Calculated properties

When Si3Ge (P-4m2) with a substitutional Sn concentration of 2.5×10²⁰/cm³ (2.08% of Ge lattice sites) (ordered alloy, neutral dopants in a periodic supercell, undoped r2SCAN lattice parameters, without SOC) is calculated with TASK on r²SCAN geometries (remark: the same calculation in HSE06 missed its lab check), the calculated change in the band gap on doping (between the host-like band edges) is -0.014 eV.
We ran HSE06 on r²SCAN+rVV10 geometries on Ca in place of Al at the 180° domain wall on (21-30) in wurtzite AlN (an IDB* with a kink every 2½ cells, whose step moves those kinks, charge -1, one defect per 82 Å² of wall) (remark: not checked against measurements) and found that its barrier for the same area of wall without the defect is 1.011 eV.
When antipolar orthorhombic (Pbca) HfO2 with Mg on 3.12% of the cation sites and compensating vacancies on 1.56% of the O sites (clamped to the polar phase's (111) plane at -2% biaxial strain, in its own lowest orientation, one quasi-random Hf31MgO63 cell) is calculated with HSE06 on r²SCAN+rVV10 geometries (remark: not checked against measurements), the calculated band gap (counting any defect levels) is 5.5 eV.
When an F atom (bonded to Ti of the surface; one of 2 alike) of reacted octafluorocyclobutane (split into C4F6 (on Ti) and 2 × F (on Ti)) on bare (100) face of TiN (surface concentration Γ = 0.86 nm⁻²) is calculated with PBEsol ΔSCF on r²SCAN+rVV10 geometries (remark: its lab check passed, but had no case like this; other products may be lower), the core-level F 1s binding energy (from the Fermi level, calibrated to one measured line) is 683.93 eV.
When solid Sn(StBu)4 (molecular solid crystallizing in P-421c, primitive cell containing 2 formula units) is calculated with r²SCAN-D4//rev-vdW-DF2 (remark: the same calculation in rev-vdW-DF2 missed its lab check on differences between like compounds), the static sublimation energy (no vibrations) is 118.4 kJ/mol, the sublimation enthalpy at 298 K is 114.9 kJ/mol and the D4 dispersion part of the static sublimation energy is 85.6 kJ/mol.
When a free pair of neutral magnesium and platinum atoms (unrestricted formalism, lowest electronic state obtained) is calculated with scalar-relativistic r²SCAN, the expectation value of S² (1.2 Å apart) is 0.81, the expectation value of S² (1.3 Å apart) is 0.56, the expectation value of S² (1.4 Å apart) is 0.25, the expectation value of S² (1.5 Å apart) is 0.00, the expectation value of S² (1.6 Å apart) is 0.00 and the expectation value of S² (1.8 Å apart) is 0.00.
We ran PBE0-D3(BJ) on gaseous GeH2(NH2Me) and found that its Ge-H distance (centre to ligand) is 1.595 Å, its Ge-N distance (centre to ligand) is 2.149 Å, its intrinsic atomic orbital charge on the central Ge is -0.03 e and its Bader charge on the central Ge is 0.74 e.
When the reaction C4H10O3P* + H* → BuPO3H2 at a full inhibitor layer of butylphosphonic acid (bound by BuPO3H2 + OH* → PC4H10O3* + H2O; 3.4 per nm²) on a-SiO2 (4.1 OH/nm²) (1.45 nm² of surface per supercell) is calculated with rev-vdW-DF2//r²SCAN+rVV10 (remark: r2SCAN+rVV10 missed its lab check on layers' densities and losses; one patch of a glass that a learned potential made; other bonds change too; the slab has a lower form), the reaction energy (to the adsorbed products) is 0.87 eV, the reaction energy (to the separated products) is 3.46 eV and the desorption energy of the gaseous product is 2.59 eV.
When an O atom (bonded to 1 In and 1 Ga; to 1 In and 2 Ga without the defect; 2.62 Å from the defect) at an O vacancy (charge +2; the missing O was bonded to 2 In and 1 Ga; nearest metals In at 2.6 Å, In at 2.6 Å, Zn at 2.8 Å, In at 2.9 Å and Ga at 3.1 Å) in amorphous InGaZnO4 (cooled at 270 K/ps) is calculated with LAK on r²SCAN geometries (remark: such values missed their lab check; a learned potential made the glass), the quadrupole coupling C_Q of ¹⁷O is 4.28 MHz.
We ran HSE06-D3(BJ)//r²SCAN+rVV10 on a full inhibitor layer of butanoic acid (bound by nPrCOOH + OH* → C4H7O2* + H2O) on amorphous HfO2 with 6.7 OH per nm² (1.19 nm² cell, 5.0 molecules per nm²) (remark: r2SCAN+rVV10 missed its lab check on layers' densities and losses; one patch of a glass that a learned potential made) and found that its mean reaction energy per molecule is -0.69 eV and its reaction energy of putting back the most weakly held molecule is -0.24 eV.
We ran scalar-relativistic Hartree-Fock on a free pair of neutral cobalt and gold atoms (most stable electronic state found, E = 0 for the dissociated atoms) (remark: not checked against measurements) and found that its interaction energy (1.4 Å apart) is 31.30 eV, its interaction energy (1.5 Å apart) is 20.72 eV, its interaction energy (1.6 Å apart) is 13.45 eV, its interaction energy (1.8 Å apart) is 5.082 eV, its interaction energy (2 Å apart) is 1.447 eV and its interaction energy (2.2 Å apart) is -0.067 eV.
When the reactant complex of the gas-phase protolysis Al(CH3CH(CH3)O)(CH3)2 + HCOOH → Al(CH3CH(CH3)O)(HCOO)(CH3) + CH4 (singlet) is calculated with ωB97X-D3(BJ), the Al-C distance (bond that the reaction breaks) is 2.00 Å, the Al-C Mayer bond order (bond that the reaction breaks) is 0.95, the H-O distance (bond that the reaction breaks) is 0.99 Å, the H-O Mayer bond order (bond that the reaction breaks) is 0.88, the Al-O distance (bond that the reaction forms) is 2.00 Å and the Al-O Mayer bond order (bond that the reaction forms) is 0.45.
When a Si self-interstitial in Hf2Si [I4/mcm] is calculated with PBEsol + dilute-defect thermodynamics (remark: not checked against measurements), the effective formation energy at low temperature (stoichiometric crystal) is 4.69 eV.
When the gas-phase dissociative electron attachment e⁻ + SiF(NH2) → Si(NH2) + F⁻ is calculated with PBE0-D3(BJ)//ωB97X-D3(BJ) (remark: not checked against measurements), the thermochemical threshold energy at 0 K is 2.89 eV.
When t-phase ZrO2 (P42/nmc) with 3.12% Ca (cation-site basis) and 1.56% compensating O vacancies (O-site basis) (on a (111) polar-phase template at +3% epitaxial strain, in its own energetically favored orientation, one Zr31CaO63 quasirandom configuration) is calculated with r²SCAN+rVV10 (remark: the tetragonal cell is distorted, and is tetragonal only on average), the mean Born effective charge of Ca is 2.55 e, the mean Born effective charge of Zr is 5.33 e and the mean Born effective charge of O is -2.66 e.
We ran HSE06 on N on O's site in amorphous In-Ga-Zn oxide (In:Ga:Zn = 5:1:3) (at an O site originally bonded to Zn at 1.99 Å, In at 2.08 Å, Zn at 2.12 Å, In at 2.19 Å) (remark: a learned potential made the glass; not checked against measurements, and a related check on crystals missed; a single hole may be bound too weakly; one site in one model; may include the glass's own relaxation) and found that its effective correlation energy U is -0.17 eV.
We ran RPBE//rev-vdW-DF2 on SiF* dissociation to F* and Si* on the Mo(321) surface and found that its activation barrier from the adsorbed reactant is 0.63 eV.
We ran RPBE at r²SCAN's lattice on H at an interstitial site in cubic Y2O3 [Ia-3] (charge +1, C1 symmetry, local vibrational mode: the highest of 3, mainly a stretch of O-H) (remark: rough, as the stretch pulls hard on its neighbours) and found that its harmonic wavenumber is 3152 cm-1.
We ran rev-vdW-DF2 on NH2NH(a) → NH2(a) + NH(a) on the ruthenium (0001) surface (remark: this method missed its lab check) and found that its activation barrier from the adsorbed reactant is 0.58 eV.
We ran r²SCAN-D4//ωB97X-D3(BJ) on the gas-phase dissociative ionization e⁻ + Nb(NtBu)Cl2 → Nb(NtBu)Cl⁺ + Cl + 2 e⁻ (remark: not checked against measurements) and found that its thermochemical threshold energy at 0 K is 11.76 eV.
We ran optB88-vdW//rev-vdW-DF2 on Al(EtCp)(CH3)2 adsorbed on Al/Co-terminated CoAl(110) (remark: the same calculation in rev-vdW-DF2 missed its lab check on binding energies; some starts fell apart, so it may be short-lived) and found that its harmonic free energy of adsorption at 10 Pa (200 °C) is -0.77 eV, its harmonic free energy of adsorption at 10 Pa (300 °C) is -0.42 eV and its harmonic free energy of adsorption at 10 Pa (400 °C) is -0.07 eV.
We ran r²SCAN+rVV10//rev-vdW-DF2 on HF(ads) → F(ads) + H(ads) on γ-TiAl(110) (Al-terminated) (remark: the same calculation in rev-vdW-DF2 missed its lab check; the slab's lower magnetic state isn't used) and found that its activation barrier from the adsorbed reactant is 0.19 eV and its energy of the transition state relative to the gas-phase reactant is -0.09 eV.
We ran ωB97M-V without VV10//ωB97X-D3(BJ) on gaseous AlI3 (name: aluminium triiodide) and found that its dipole moment is 0.01 D.
We ran LDA on perovskite-type SrTiO3 in which cerium replaces 1 of the titanium atoms in 4 formula units (stress-free, space group P1, pseudocubic axes a ≤ b ≤ c) (remark: the same calculation in PBEsol on the r2SCAN+rVV10 structure missed its lab check) and found that its optical permittivity along a is 5.70, its optical permittivity along b is 5.68 and its optical permittivity along c is 5.37.
We ran ωB97M-V//ωB97X-D3(BJ) on the gas-phase dissociation TiCl3(NMe2)⁻ → TiCl2(NMe2)⁻ + Cl (remark: not checked against measurements) and found that its dissociation energy at 0 K is 5.02 eV.
We ran HSE06 on r²SCAN+rVV10 geometries on layered hexagonal (held flat) GaN with Sc on 25% of the cation sites, with the dopants filling whole columns along c (stress-free, Ga36Sc12N48 cell) (remark: this method missed its lab check) and found that its calculated band gap (counting any defect levels) is 2.7 eV.
When a Ga atom (bonded to 5 O; 3.21 Å from the defect) at an O vacancy (charge +2; the missing O was bonded to 4 Ga; nearest metals Ga at 1.9 Å, Ga at 2.1 Å, Ga at 2.4 Å, Ga at 2.6 Å and Ga at 3.1 Å) in amorphous Ga2O3 is calculated with HSE06 on r²SCAN geometries (remark: such values missed their lab check; a learned potential made the glass), the quadrupole coupling C_Q of ⁷¹Ga is -15.9 MHz.
When CHCHC adsorbed on Rh(111) already carrying 7.9 O adatoms per square nanometre (slab area 1.01 × 10⁻¹⁴ cm² per cell) is calculated with rev-vdW-DF2 (remark: the layer rearranges into a higher form than its reference, and a lower one may exist; the search may have missed a lower arrangement of the layer), the shortest bond from adsorbate C to surface Rh is 1.94 Å, the longest C-C bond length within the adsorbate is 1.43 Å and the C-H bond length within the adsorbate is 1.10 Å.
When a N vacancy defect in sinoite (Si2N2O) (charge 0, spin 1/2, about C1 symmetry, nucleus: Si with 1 O at 1.62 Å and 3 N at 1.72 to 1.73 Å, 3.04 Å from the atom with the most spin) is calculated with HSE06 (remark: a lower, rearranged state exists; the state is in doubt; the isotropic part lacks core polarization), the principal ²⁹Si hyperfine value (smallest in size) is -25.1 MHz, the principal ²⁹Si hyperfine value (middle in size) is -25.2 MHz and the principal ²⁹Si hyperfine value (largest in size) is -30.7 MHz.
When an unsupported 3-cation-layer Hf0.5Zr0.5O2 (110) slab cleaved from the monoclinic P21/c phase (alternating Hf/Zr atomic layers, clean surfaces) is calculated with one-shot HSE06 on r²SCAN+rVV10 orbitals and geometries (remark: not checked against measurements), the energy of the crystal that it was cut from relative to the bulk monoclinic (P21/c) phase is 0.1 meV per cation.
When Pca2₁ Hf0.5Zr0.5O2 with 3.12% Ga on cation sites and 1.56% F on anion sites (σ = 0, single SQS configuration, Zr16Hf15GaO63F) is calculated with PBEsol (remark: not checked against measurements), the calculated band gap (counting any defect levels) is 4.0 eV.
When the gas-phase dissociation HfMe → Hf + CH3 is calculated with r²SCAN-D4//ωB97X-D3(BJ) (remark: not checked against measurements; an atom's spin-orbit lowering may be too small), the bond dissociation energy at 0 K is 2.89 eV.